Computed values

When YRu2BP (Cmcm) is calculated with MACE-MPA-0 (machine-learned potential), the bulk elastic modulus is 178 GPa.
We ran EAM (force field) on Pd5Ag (C2/m) and found that its volume is 15.0 Å^3/atom.
We ran TPSS on Sc4In3N7 (I4/mmm) (I4/mmm order with 57% unlike pairs) (remark: doubtful: it includes the strain energy of another functional's geometry) and found that its enthalpy of formation is -1.01 eV per atom.
When HfZrSi2C4 (P3m1) is calculated with PET-OMAD-S (machine-learned potential), the volume is 13.1 Å^3/atom.